NbPtS4 [P2/m, No. 10] by GFN1-xTB (tight binding) (remark: doubtful: it relaxed to a cell whose proportions differ from the given one's by over 8%; without LO-TO splitting) → highest zone-center phonon frequency 388 cm⁻¹
Ta2Si2CGe3 [Cmm2, No. 35] by DFT (PBE) → volume 17 Å³ per atom
Ta2O5 (tantalum pentoxide) [Pmm2, No. 25], +2% biaxial strain in the (001) plane by DFT (PBE) → hole mass (harmonic mean over directions) 1.922 m_e, energy relative to the unstrained cell 11.29 meV/atom, mean in-plane stress, positive in tension 7.622 GPa
ScAl3O6 [R3, No. 146], +2.4% uniaxial strain along [0001] by DFT (PBEsol) (remark: without LO-TO splitting) → highest zone-center phonon frequency 694 cm⁻¹
Sc3TiN4 [Pm-3m, No. 221], +1% uniaxial strain along [111] by r2SCAN meta-GGA → volume 11 Å³ per atom
Ga2O3 (gallium oxide) [R3m, No. 160] by r2SCAN meta-GGA → calculated band gap 2.7 eV [measured: Ga2O3 (β, C2/m): band gap 4.6 eV]
Mg6AuAg [P4/mmm], P4/mmm order with 33% unlike pairs by PBE+D4 → density of states within about 0.4 eV of the Fermi level 0.306 states/eV per atom
SrZrC4 [C2/m] by DFT (PBEsol) → density of states at the Fermi level 0.271 states/eV per atom
Cu2ZnTiS4 [I-42m, No. 121] by rev-vdW-DF2 → formation energy -0.8 eV per atom
TiNi3GeSi3 [Pm, No. 6] by DFT (PBE) → volume 14 Å³ per atom
MnCoNi6 [R-3m, No. 166] by PET-OMat-S (machine-learned potential) → elastic constant C11 292.0 GPa, elastic constant C12 135.7 GPa, elastic constant C13 77.73 GPa, elastic constant C33 346.5 GPa, elastic constant C44 19.40 GPa
PtPdSi2 [Pmn2_1, No. 31], -3% uniaxial strain along [100] by PET-MAD-S 1.6 (machine-learned potential) → energy relative to the unstrained cell 4.988 meV/atom, uniaxial stress, positive in tension -3.498 GPa